{"formula": "Sr2SbPO6", "sg": "Fm-3m", "xc": "MACE-MPA-0 (machine-learned potential)", "energy of formation [eV/atom]": -2.2}
{"formula": "GeZnO2", "sg": "P4mm", "xc": "LDA", "energy of formation [eV/atom]": -1.2}
{"formula": "GeSiO4", "sg": "Cmmm", "xc": "PBEsol", "energy of formation [eV/atom]": -2.2}
{"formula": "Sr4V2O7", "sg": "Cmce", "xc": "PBE+U", "energy of formation [eV/atom]": -2.9}
{"formula": "Cu2Ga2SSe3", "case": "sheet", "xc": "PBE+D3(BJ)", "remark": "doubtful: it includes the strain energy of another functional's geometry", "energy of formation [eV/atom]": -0.2}
{"formula": "Ta2SiGe", "sg": "Immm", "xc": "r²SCAN+rVV10", "remark": "doubtful: it includes the strain energy of another functional's geometry", "energy of formation [eV/atom]": -0.1}
{"formula": "CdZn4Te5", "sg": "I-4m2", "xc": "r2SCAN", "remark": "doubtful: it includes the strain energy of another functional's geometry", "energy of formation [eV/atom]": -0.6}
{"formula": "clausthalite (PbSe)", "case": "relaxed from Pnma", "xc": "r²SCAN+rVV10", "remark": "doubtful: it includes the strain energy of another functional's geometry", "energy of formation [eV/atom]": -0.7, "experiment": "formation enthalpy -99.6 kJ/mol"}
{"formula": "Al4PN3", "sg": "P-43m", "xc": "LDA", "energy of formation [eV/atom]": -1.2}
{"formula": "BiSb3Sn4O14", "sg": "R-3m", "xc": "MACE-MPA-0+D3(BJ) (machine-learned potential)", "energy of formation [eV/atom]": -1.7}
{"formula": "GeBi2Te4", "sg": "R3m", "xc": "PET-OMat-S (machine-learned potential)", "remark": "doubtful: it includes the strain energy of another functional's geometry", "energy of formation [eV/atom]": -0.2, "experiment": "GeBi2Te4 (R-3m): formation enthalpy -114 kJ/mol, or -0.169 eV/atom"}
{"formula": "Cr2Te3", "sg": "R-3", "xc": "PET-OMat-S (machine-learned potential)", "energy of formation [eV/atom]": -0.2}
{"formula": "Sr2ZrSnO6", "sg": "Amm2", "xc": "RPBE", "remark": "doubtful: it includes the strain energy of another functional's geometry", "energy of formation [eV/atom]": -2.6}
{"formula": "Ce2BaSnO6", "sg": "R3", "xc": "PBEsol", "energy of formation [eV/atom]": -2.8}
{"formula": "HfNbO4", "sg": "I4_1/a", "xc": "r2SCAN", "energy of formation [eV/atom]": -3.1}
{"formula": "Ga4N3P", "sg": "Imm2", "xc": "rSCAN", "remark": "doubtful: it includes the strain energy of another functional's geometry", "energy of formation [eV/atom]": -0.1}
{"formula": "GaAlSe3", "sg": "R-3c", "xc": "PBE+D3(BJ)", "remark": "doubtful: it includes the strain energy of another functional's geometry", "energy of formation [eV/atom]": -0.5}
{"formula": "Mg2CdZnO4", "sg": "P4mm", "xc": "WC", "remark": "doubtful: it includes the strain energy of another functional's geometry", "energy of formation [eV/atom]": -2.1}
{"formula": "In2TeS", "sg": "R-3m", "xc": "PET-OMAD-S (machine-learned potential)", "energy of formation [eV/atom]": -0.4}
{"formula": "MnFePtNi", "sg": "Cmmm", "xc": "LDA", "remark": "doubtful: it includes the strain energy of another functional's geometry", "energy of formation [eV/atom]": 0.1}
{"formula": "MgZrBi2", "sg": "R-3m", "xc": "LDA", "remark": "doubtful: it includes the strain energy of another functional's geometry", "energy of formation [eV/atom]": -0.2}
{"formula": "Zr2AgC", "sg": "P6_3/mmc", "xc": "PET-OMat-S (machine-learned potential)", "energy of formation [eV/atom]": -0.5}
{"formula": "Pt2VPdGe2Si2", "sg": "Pm", "xc": "PBEsol", "energy of formation [eV/atom]": -0.5}
{"formula": "GaAlS3", "sg": "Pmn2_1", "xc": "PBE", "energy of formation [eV/atom]": -0.8}
{"formula": "L12 Au3Cu", "xc": "optB88-vdW", "energy of formation [eV/atom]": 0.0, "experiment": "Au3Cu (phase not stated): formation enthalpy -16.1 kJ/mol (298 K)"}
{"formula": "InSc2AlO6", "sg": "R3", "xc": "PBEsol", "energy of formation [eV/atom]": -3.0}
{"formula": "Ta2NbN3", "sg": "P-6m2", "xc": "LDA", "remark": "doubtful: it includes the strain energy of another functional's geometry", "energy of formation [eV/atom]": -1.6}
{"formula": "MoRu", "sg": "Pm-3m", "xc": "PBEsol", "remark": "doubtful: it includes the strain energy of another functional's geometry", "energy of formation [eV/atom]": 0.4}
{"formula": "ordered Sn0.5Si0.5O2", "sg": "I4_1md", "xc": "PBE+D3(BJ)", "remark": "doubtful: it includes the strain energy of another functional's geometry", "energy of formation [eV/atom]": -2.0}
{"formula": "Na2Au2TeSe", "sg": "Amm2", "xc": "PET-OMAD-S (machine-learned potential)", "remark": "doubtful", "energy of formation [eV/atom]": -0.5}
{"formula": "WCrN2", "sg": "P3m1", "xc": "PBE", "remark": "doubtful: it includes the strain energy of another functional's geometry", "energy of formation [eV/atom]": -0.3}
{"formula": "YScAl2N4", "sg": "C2/m", "xc": "WC", "remark": "doubtful: it includes the strain energy of another functional's geometry", "energy of formation [eV/atom]": -1.5}